DFT results

Calculations on monoclinic Sr6AsP2N (P21/c) with r2SCAN+rVV10 yield an occupation n_2p per N atom of 4.9 and an occupied N 2p band center relative to the valence band maximum of -0.87 eV. With r2SCAN+rVV10, we obtain for triclinic C16H14N2S3 (P-1) an occupation n_3p per S atom of 3.9 and an occupied S 3p band center relative to the valence band maximum of -3.01 eV.